{"compound": "second transition state (TS2) in the mechanism by which H3PO4 cleaves the Ti–O bond of Ti(OH)3-OTi(OH)3 (a cluster representing TiO2) in water", "system": "2 further explicit waters, etchant at 1 mol/L, a path on which the metal first binds the new group; at this point: Ti-O breaks", "method": "B3LYP-D4/C-PCM", "Ti(central)–O(leaving) bond length [Å]": 2.838, "unsigned wavenumber of the imaginary mode [cm^-1]": 93}
{"compound": "reaction of Ti(CH3O)3I with CH3OH to form Ti(CH3O)4 and HI in the gas phase", "method": "ωB97X-D3(BJ)", "d(Ti–O) of the new bond in the first product [Å]": 1.80, "Mayer's bond order for the new titanium-oxygen bond in the first-listed product": 0.97, "charge on Ti in the first product from Hirshfeld population analysis [e]": 0.67, "H-I distance (new bond, second product) [Å]": 1.61, "Mayer bond order of the new H-I bond in the second product": 0.99}
{"compound": "third transition state in the aqueous cleavage of the Ti-O bond of Ti(OSiH3)2(OH)-OSiH3 (a cluster model of a silicate of Ti) by F⁻", "system": "3 further explicit waters, etchant at 1 mol/L, a path on which the metal first binds the new group; at this point: Ti-O breaks", "method": "B3LYP-D4/C-PCM", "remark": "the vibrations don't confirm a saddle", "Ti(central)–O(leaving) bond length [Å]": 3.260, "unsigned wavenumber of the imaginary mode [cm^-1]": 18}